{"compound": "Hf on Mo's site in a stack of monoclinic HfO2(010) between Mo(110) electrodes with 5.6 more O per nm²", "system": "interface 1, electrode-side interfacial plane, coordination 9 Mo + 2 O, 9.4×10^13 cm^-2", "method": "HSE06", "remark": "one site in one model; a hybrid's energy for a metal is a doubtful reference; not checked against measurements", "formation energy at the electrode's Fermi level (against hcp Hf and bcc Mo) [eV]": -1.95}
{"compound": "Nb_Hf substitution in amorphous HfO2 and amorphous SiO2 stacked between TiN(001) electrodes with 1.7 more O atoms per nm²", "system": "2.6 Å off the electrode's outermost plane at interface 1 (with a-HfO2), site: 1 N + 6 O, 8.6×10¹³ per cm²", "method": "HSE06", "remark": "one site in one model; a hybrid's energy for a metal is a doubtful reference; not checked against measurements", "formation energy at the electrode's Fermi level (against bcc Nb and hcp Hf) [eV]": 2.78}